DFT results

[DD-PBE0 on HSE06 geometries] diamond cubic elemental silicon (Fd-3m), substitutional vanadium atom, q = 0, S = 1/2, near-D2d symmetry (remark: the ground state is unsure; sensitive to the k-mesh): net spin on all the Si atoms = -0.30 electrons, net spin on all the V atoms = 1.30 electrons